Simulation summary

| Formula | Space group | Functional | Hole mass along the a-axis [m_e] |
|---|---|---|---|
| Fe4OF7 | P21 | r2SCAN+U | 10 |